Formula	Space group	Case	Theory	Remark	Result
KSmP₄O₁₂(010)	C2/c	terminated by 2 O, with 2 O beneath, from the bulk band edges	HSE06	4f levels left out	E_vac − E_CBM 1.3 eV
YAgMgF₆	P4₂nm	Y-on-Mg antisite (Y_Mg)	r²SCAN with HSE06 band edges	-	(+/-) transition level above the valence band 3.50 eV; (+/-) transition level below the conduction band 1.42 eV
lithium aluminum nitride	Ia3̄	N interstitial (Nᵢ)	r²SCAN with HSE06 band edges	-	(2+/+) double donor level above the valence band 0.64 eV; (2+/+) double donor level below the conduction band 3.51 eV; (0/-) acceptor level above the valence band 2.80 eV; (0/-) acceptor level below the conduction band 1.35 eV
zirconium nitride	Fm3̄m	vacancy-mediated Co diffusion on the Zr sublattice, rock-salt	r2SCAN	The lowest form has the vacancy as far from the guest as the definition allows, so they may repel, and be kept together only by the definition	ΔEm for 3D migration 3.10 eV
BiSnSbO₆	P312	Bi vacancy defect (Vac_Bi)	r²SCAN with HSE06 band edges	-	N_unpaired (q = -2) 1; N_unpaired (q = -3) 0.00
K₃AlP₂	P1̄	substitutional O on the P site (O_P), 2i site, fractional coordinates 0.28, 0.78, 0.86, growth regime where this defect forms most readily	r²SCAN+rVV10 with HSE06 band edges	further charges may be stable	midgap formation energy 0.64 eV
ScSn₃(110)	Cmcm	Sc-terminated, with Sn beneath	r2SCAN	-	surface energy per unit area 0.8 J m-2
SrIn2O4	Pnma	(100) surface, ending in Sr over O	r2SCAN	-	change in distance of the outermost Sr atoms from the slab midplane on relaxation -0.22 Å
Mn3(BO3)2	Pnnm	(001) surface, ending in Mn over 2 O	r²SCAN+U	-	calculated Eg(surface) 2.78 eV
BaBi₂O₄	C2/m	O interstitial (Oᵢ), under the most favorable growth conditions for the defect	r²SCAN+rVV10 with HSE06 band edges	further charges may be stable	defect formation energy of the 0 charge state for EF at the valence band edge 1.25 eV; defect formation energy of the -1 charge state for EF at the valence band edge 3.17 eV; defect formation energy of the -2 charge state for EF at the valence band edge 5.22 eV
1T-SiTe2	P-3m1	(10-11) surface, ending in Te over Si	r²SCAN+rVV10	-	surface energy per unit area 0.2 J m-2
vanadium pentafluoride(001)	Pnma	terminated by a half layer of F, with F beneath	r²SCAN+rVV10	-	change in distance of the outermost F atoms from the slab midplane on relaxation -0.16 Å
ZnCr2Te4	Fd-3m	(111) surface, ending in half a plane of Cr over Zn	r²SCAN+rVV10	-	magnetization integrated within the sphere around each topmost Cr atom 3.82 μ_B
Ba₃In₂P₄	C2/c	substitutional Sn on the In site (Sn_In)	HSE06	further charges may be stable	(+/-) transition level above the valence band 1.44 eV; (+/-) transition level below the conduction band 0.38 eV; (-/2-) double acceptor level above the valence band 1.58 eV; (-/2-) double acceptor level below the conduction band 0.24 eV
ZnAl₁₀O₁₆	R3m	substitutional Ho on the Zn site (Ho_Zn), under the most favorable growth conditions for the defect	r²SCAN with HSE06 band edges	further charges may be stable	midgap formation energy 1.33 eV
Tb₃Pd₇P₄(001)	C2/m	Pd-terminated, with Pd and Tb beneath	r2SCAN	-	work function 3.9 eV